AgCuBr2 (R3m), +2.25% uniaxial strain along [0001], other dimensions held | revPBE | energy relative to the unstrained cell: 2.245 meV/atom | uniaxial stress, positive in tension: 1.043 GPa
Ba1 O6 Sn1 Sr1 Zr1 (F-43m, No. 216), biaxially strained by +2.4% in the (001) plane, cell otherwise fixed | PBEsol | energy relative to the unstrained cell: 18.00 meV/atom | mean in-plane stress, positive in tension: 8.212 GPa